First-principles data

Calculations on trigonal Sn3S5Se [P31m] (+0.75% biaxial strain parallel to (0001)) with r2SCAN+D3(BJ) yield an energy relative to the unstrained cell of 1.271 meV/atom and a mean in-plane stress, positive in tension of 1.133 GPa. With PBEsol+DMFT, we obtain for Zr4RuPd [P4/mmm] a largest lasting moment of a d shell in the paramagnet of 0.077 μB, a largest instantaneous moment of a d shell of 1.476 μB and a mass enhancement of the quasiparticles of 1.025. Calculations on tetragonal AgZn2AlO4 [I-42m] with r2SCAN+D4 yield a volume of 12.0 Å³/atom. Calculations on orthorhombic Be2SeS [Imma] with PET-OMAD-S+D3(BJ) (machine-learned potential) yield a formation energy of -0.81 eV/atom. Calculations on tetragonal ZrTa3C4 [I4/mmm] with r2SCAN+D3(BJ)-ATM yield a density of states within about 0.2 eV of the Fermi level of 0.281 states/eV per atom. With rev-vdW-DF2, we obtain for cubic Lu3TlC [Pm-3m] (using the La3TlC cell parameters) (remark: without LO-TO splitting) a highest zone-center phonon frequency of 226 cm-1. With GGA-PBEsol, we obtain for tetragonal ZnHfN2 [I41/amd] a hole mass (harmonic mean over directions) of 0.559 m_e, a shear modulus (Hill average) of 99.60 GPa, a Young's modulus (Hill average) of 255.3 GPa, an elastic constant C11 of 414.7 GPa and an elastic constant C12 of 205.2 GPa. Calculations on Ru2Ti2CN [Pm] with DFT-LDA yield a theoretical band gap of 0.00 eV. Calculations on monoclinic In4AlGaP2As4 [Cm] (biaxially strained by +1.5% in the (001) plane, cell otherwise fixed) with HSE yield a theoretical band gap of 0.72 eV. Calculations on orthorhombic Mn2FeNi [Pmm2] with r²SCAN yield a volume of 10.2 Å³/atom. Calculations on Cs3K2AuSb2 [R-3m] with GGA-PBEsol (remark: without LO-TO splitting) yield a highest zone-center phonon frequency of 164 cm-1. Calculations on triclinic NS2O [P-1] (at 6 GPa) with r2SCAN+D3(BJ) (remark: without LO-TO splitting) yield a highest zone-center phonon frequency of 1191 cm-1. With HSE, we obtain for B1 SrO (+0.75% strain applied along the [001] axis) a theoretical band gap of 4.74 eV. Experiment gives unstrained SrO (Fm-3m) a band gap of 6.0 eV. Calculations on triclinic Li2MgGeSeS3 [P1] with GGA-PBEsol yield a volume of 21.4 Å³/atom. Calculations on orthorhombic ZnAgIn2Al6 [Amm2] with HSEsol yield a transverse speed of sound in a polycrystal of 2.418 km/s and an elastic Debye temperature of 301.1 K. With PET-OMat-S (machine-learned potential), we obtain for ScGaAl2N4 [Cmmm] (at 4 GPa) a mean lattice thermal conductivity at 300 K of 12.75 W/(m K) and a mean lattice thermal conductivity at 300 K with a single isotope of each element of 12.82 W/(m K). Calculations on orthorhombic Ti6HfNb2In3 [Cmmm] with r2SCAN+rVV10+SOC yield a volume of 18.4 Å³/atom. With r²SCAN, we obtain for K2CaCdSb2 [P-4m2] a formation energy of -0.79 eV/atom. With MACE-MPA-0 (machine-learned potential), we obtain for MnGa [P213] (at 10 GPa) a lowest optical phonon at the zone centre (negative if imaginary) of 76.32 cm⁻¹. With DFT-LDA, we obtain for hexagonal LiF2H [P63/mmc] a theoretical band gap of 8.04 eV. Calculations on monoclinic Mn6SSe2Te3 [Pm] (using the Mg6SSe2Te3 cell parameters) with HSE yield a largest spin moment on one atom of 4.568 μB. Calculations on Ca2AlN4 [I4/mmm] (on the lattice of Ca2AlO4) with r²SCAN yield a density of states within about 0.2 eV of the Fermi level of 0.740 states/eV per atom. With GGA-PBEsol, we obtain for monoclinic Ca2LuWO6 [C2/m] a volume of 12.7 Å³/atom. With GGA-PBEsol, we obtain for LaIrGe2Sn [I4mm] a formation energy of -0.67 eV/atom.